At the r2SCAN+rVV10 level, atomic N adsorbed on Mo(110), with half a layer of O in threefold hollows (2×1) (θ = 0.89 nm⁻²) (remark: not checked against measurements) shows an adsorption energy (negative if bound) of -5.98 eV and an adsorption energy (against half a free N2 molecule) of -1.19 eV.
At the HSE06 on r2SCAN+rVV10 geometries level, polar orthorhombic (Pca21) HfO2 with Lu on 3.12% of the cation sites and Nb on 3.12% of the cation sites (stress-free, one quasi-random Hf30LuNbO64 cell, uniform polarization reversal with the polar and spacer layers swapping roles) (remark: not checked against measurements; may be too low, as this method's own top may lie elsewhere; another path to the same state is lower) shows a switching barrier of 42.4 meV per formula unit.
According to DFT-PBEsol, polar orthorhombic (Pca21) Hf₀.₅Zr₀.₅O₂ ((011) film, +1% biaxial strain, Hf₁₆Zr₁₆O₆₄ SQS cell, single domain, axis 1 = long axis, axis 3 ∥ P (fluorite reference)) (remark: not checked against measurements) has an elastic constant C44 of 85 GPa, an elastic constant C55 of 81 GPa and an elastic constant C66 of 121 GPa.
According to DFT-r2SCAN, an O atom (bonded to 1 In and 2 Zn; 3.25 Å from the defect) at interstitial H (charge -1; as a hydroxyl; nearest metals Zn at 2.5 Å, Zn at 2.5 Å, In at 2.6 Å, Ga at 2.7 Å and Ga at 2.9 Å) in amorphous InGaZnO4 of low density (5.53 g/cm³) (remark: not checked against measurements; a learned potential made the glass; metals trap two of the electrons, and in HSE06 such forms are almost never as stable as charge +1; without the cell's charged background, about 0.2 eV higher per unit of positive charge; with the core hole its sign may differ) has an initial-state O 1s binding-energy shift (relative to its element's mean in the defect-free film) of -0.70 eV and an initial-state O 1s binding-energy shift (relative to the same atom without the defect) of -0.76 eV.
At the rev-vdW-DF2 level, Ti(OMe)4 adsorbed on bare C54-TiSi2(001) (coverage 0.64 per nm², intact) (remark: not checked against measurements; the slab relaxes otherwise than in r2SCAN+rVV10; the thin slab distorts; counts from the monomer, though the vapour can be largely dimers; the surface is metastable, as it has a lower form; a bond of the surface opens) shows an adsorption energy (negative if bound) of -3.38 eV.
At the PBE0-D3(BJ) level, the gas-phase reaction AsBr2 → AsBr + Br shows a bond dissociation enthalpy at 298 K of 258.4 kJ/mol and a reaction entropy at 298 K and 1 bar of 112 J/(mol K).
According to PBEsol on HSE06 geometries, phosphorus at the silicon position complexed with an oxygen vacancy in alpha-quartz silicon(IV) oxide in P3₂21 (charge state 0, total spin 1/2, approximate point group C1) has a net spin on all the O atoms of 0.30 electrons, a net spin on all the P atoms of 0.29 electrons and a net spin on all the Si atoms of 0.41 electrons.
According to LAK on r2SCAN geometries, a Ga atom (bonded to 5 O; 3.23 Å from the defect) at interstitial H (charge +1; as a hydroxyl; nearest metals Zn at 2.3 Å, Zn at 2.5 Å, In at 2.7 Å, Ga at 2.9 Å and Ga at 3.0 Å) in amorphous In-Ga-Zn oxide (In:Ga:Zn = 2:2:1) (remark: such values missed their lab check; a learned potential made the glass; includes a lasting rearrangement of the glass) has a quadrupole coupling C_Q of ⁷¹Ga of 11.1 MHz.